Computed values

formula	space group	case	functional	remark	peak thermoelectric power factor per relaxation time at 300 K [×10¹⁰ W/(m K² s)]	peak thermoelectric power factor per relaxation time at 600 K [×10¹⁰ W/(m K² s)]	peak thermoelectric power factor per relaxation time at 900 K [×10¹⁰ W/(m K² s)]
Ba<sub>3</sub>La<sub>4</sub>O<sub>9</sub> (barium lanthanum oxide)	R3, rhombohedral	conduction electrons	HSE06+SOC	-	2.9	6.9	9.1
AsMg<sub>2</sub>O<sub>7</sub>P	Cm, monoclinic	p-type carriers	r2SCAN+SOC	-	8.7	13	15
S<sub>3</sub>Sb<sub>2</sub>	P2<sub>1</sub>/m, monoclinic	p-type carriers	r2SCAN+SOC	The undoped crystal's own electrons and holes change the coefficient by 10 μV/K or more up to 10¹⁸ per cm³ at 900 K, and the second set's often at heavier doping and lower temperature too. Those values hang on the gap, and on giving electrons and holes the same relaxation time. r2SCAN usually makes a gap too narrow. HSE06 gives these bands a gap of 1.41 eV	12	34	57
BaGaH<sub>5</sub> (barium gallium hydride)	P2<sub>1</sub>, monoclinic	conduction electrons	HSE06+SOC	-	8.7	20	33